{"compound": "TiNbAl", "space_group": "P63/mmc", "method": "hybrid DFT (HSE06)", "remark": "without LO-TO splitting", "highest phonon wavenumber at q = 0 (without LO–TO splitting) [cm-1]": 367}
{"compound": "orthorhombic GeNbTa", "space_group": "Fmmm, No. 69", "system": "uniaxial strain ∥ [001]: +2%, transverse dimensions constant", "method": "SevenNet-0 (machine-learned potential)", "remark": "without LO-TO splitting", "highest phonon wavenumber at q = 0 (without LO–TO splitting) [cm-1]": 236}
{"compound": "RbZnAs", "space_group": "P63/mmc", "method": "DFT (LDA)", "remark": "without LO-TO splitting", "highest phonon wavenumber at q = 0 (without LO–TO splitting) [cm-1]": 248}
{"compound": "Ca4BiTe2Br", "space_group": "I4/mmm", "system": "at 2 GPa", "method": "DFT (LDA)", "remark": "without LO-TO splitting", "highest phonon wavenumber at q = 0 (without LO–TO splitting) [cm-1]": 204}